Computed values

V₃Pd₄ (Cmmm, orthorhombic)
functional: HSE06
density of states within about 0.4 eV of the Fermi level: 0.694 states/eV per atom

SmPtSn (P6̄2m, hexagonal)
functional: HISS
density of states within about 0.4 eV of the Fermi level: 0.245 states/eV per atom
spin polarisation near the Fermi level: 9.79 %
largest spin moment on one atom: 5.100 μB

Hf₂MoPtSi₂ (Pmn2₁, orthorhombic)
functional: HSE06
density of states within about 0.4 eV of the Fermi level: 0.406 states/eV per atom

Cr₂Ta₂C₃ (P1̄, triclinic), W-on-Ta substitution (W(Ta)), on 1 of 10 sublattice sites
functional: LDA
density of states within about 0.4 eV of the Fermi level: 0.528 states/eV per atom

Ti₄AlC₂S (P6̄m2, hexagonal), neutral vacancy on the Ti sublattice (V(Ti)) (site 1 of 2), periodic cell with 32 atoms
functional: PBEsol
density of states within about 0.4 eV of the Fermi level: 0.392 states/eV per atom

Cu₃SbSe₄ (Pmn2₁, orthorhombic)
functional: r2SCAN
density of states within about 0.4 eV of the Fermi level: 0.328 states/eV per atom

CaLa₄Te₅ (I4/m, tetragonal), neutral C at an interstitial site (Cᵢ), periodic cell with 30 atoms
functional: r2SCAN
density of states within about 0.4 eV of the Fermi level: 0.482 states/eV per atom

Zr₂N₂Te (P3̄m1, trigonal), Hf-on-Zr substitution (Hf(Zr)), on 1 of 12 sublattice sites
functional: BEEF-vdW
density of states within about 0.4 eV of the Fermi level: 0.122 states/eV per atom

ordered Zr₀.₅Ti₀.₅Se₂ (P2/m, monoclinic)
functional: r2SCAN+rVV10
density of states within about 0.4 eV of the Fermi level: 0.180 states/eV per atom

Pd₂Au₂Al (I4/mmm, tetragonal), In-on-Al substitution (In(Al)), on 1 of 5 sublattice sites
functional: r2SCAN
density of states within about 0.4 eV of the Fermi level: 0.293 states/eV per atom

rock-salt HfC (Fm3̄m, cubic), Pd-on-Hf substitution (Pd(Hf)), 25% Pd substitution
functional: HSEsol
density of states within about 0.4 eV of the Fermi level: 0.293 states/eV per atom

Ti₃Pt (Pm3̄n, cubic), Zn-on-Ti substitution (Zn(Ti)), on 1 of 24 sublattice sites
functional: r2SCAN+SOC
density of states within about 0.4 eV of the Fermi level: 1.089 states/eV per atom

HfCuGe₂ (P4/nmm, tetragonal), Ti-on-Hf substitution (Ti(Hf)), on 1 of 8 sublattice sites
functional: optPBE-vdW
density of states within about 0.4 eV of the Fermi level: 0.384 states/eV per atom

NbCo₄Pt (F4̄3m, cubic)
functional: r2SCAN
density of states within about 0.4 eV of the Fermi level: 1.005 states/eV per atom
spin polarisation near the Fermi level: -61.50 %
largest spin moment on one atom: 1.889 μB

ScGe₃ (Cmcm, orthorhombic), neutral B at an interstitial site (Bᵢ), periodic cell with 32 atoms
functional: LDA
density of states within about 0.4 eV of the Fermi level: 0.296 states/eV per atom

CoPTe (Pmn2₁, orthorhombic)
functional: PBEsol
density of states within about 0.4 eV of the Fermi level: 0.288 states/eV per atom

SrRh₂O₆ (P3̄1m, trigonal)
functional: r2SCAN
density of states within about 0.4 eV of the Fermi level: 0.416 states/eV per atom
spin polarisation near the Fermi level: -58.25 %
largest spin moment on one atom: 0.919 μB

C54 TiSi₂, Gd-on-Ti substitution (Gd(Ti)), on 1 of 12 sublattice sites
functional: PBEsol
density of states within about 0.4 eV of the Fermi level: 0.410 states/eV per atom
spin polarisation near the Fermi level: -1.94 %
net spin moment of the cell: 7.138 μB
largest spin moment on one atom: 6.898 μB

ScHfZr₆ (Amm2, orthorhombic), Nb-on-Hf substitution (Nb(Hf)), on 1 of 4 sublattice sites
functional: r2SCAN
density of states within about 0.4 eV of the Fermi level: 0.897 states/eV per atom

CoRuCu₁₀ (Cm, monoclinic)
functional: HSE06
density of states within about 0.4 eV of the Fermi level: 0.332 states/eV per atom
spin polarisation near the Fermi level: -17.92 %
largest spin moment on one atom: 2.094 μB

ZnPbTi4N2 (P-6m2)
functional: LDA
density of states within about 0.4 eV of the Fermi level: 0.558 states/eV per atom

Y₆AsSe₅ (C2/m, monoclinic), neutral O at an interstitial site (Oᵢ), periodic cell with 36 atoms
functional: vdW-DF3-opt2
density of states within about 0.4 eV of the Fermi level: 0.411 states/eV per atom

MgLaCd (Cmcm)
functional: TM
density of states within about 0.4 eV of the Fermi level: 0.696 states/eV per atom

L12 TaRh₃, Nb-on-Rh substitution (Nb(Rh)), on 1 of 24 sublattice sites
functional: PBEsol
density of states within about 0.4 eV of the Fermi level: 0.625 states/eV per atom

WTi₂VC₄ (R3̄m, rhombohedral), neutral antisite vanadium on the W sublattice, periodic cell with 32 atoms
functional: PBEsol
density of states within about 0.4 eV of the Fermi level: 0.382 states/eV per atom

L12 Pt₃Ag, Zn-on-Pt substitution (Zn(Pt)), on 1 of 24 sublattice sites
functional: r2SCAN
density of states within about 0.4 eV of the Fermi level: 0.797 states/eV per atom

Zr3TiAs4 (P3m1), neutral Zr vacancy (site 3 of 3), 32-atom cell
functional: mBEEF
density of states within about 0.4 eV of the Fermi level: 0.430 states/eV per atom

Sc₂Pt₅Ge (Pbam, orthorhombic)
functional: PBEsol
density of states within about 0.4 eV of the Fermi level: 0.554 states/eV per atom
shear modulus (Hill average): 23.95 GPa
Young's modulus (Hill average): 69.05 GPa
Poisson's ratio (Hill average): 0.441

Pt4S4Se3Te (P3m1), Cr substituting for Pt (next to 6 Se), 1 in 12
functional: rVV10
density of states within about 0.4 eV of the Fermi level: 0.234 states/eV per atom
spin polarisation near the Fermi level: 10.11 %
net spin moment of the cell: 2.862 μB
largest spin moment on one atom: 2.746 μB

SrNi₄O₈ (R3̄m, rhombohedral), Be-on-O substitution (Be(O)) (site 1 of 2), on 1 of 16 sublattice sites
functional: PBEsol
density of states within about 0.4 eV of the Fermi level: 0.414 states/eV per atom
spin polarisation near the Fermi level: 31.70 %
net spin moment of the cell: 6.139 μB
largest spin moment on one atom: 1.531 μB

rock-salt ZrC, Ge-on-C substitution (Ge(C)), on 1 of 16 sublattice sites
functional: r2SCAN+SOC
density of states within about 0.4 eV of the Fermi level: 0.148 states/eV per atom

Ba₂IrCu (R3m, rhombohedral), Pt-on-Cu substitution (Pt(Cu)), on 1 of 7 sublattice sites
functional: MVS
density of states within about 0.4 eV of the Fermi level: 0.632 states/eV per atom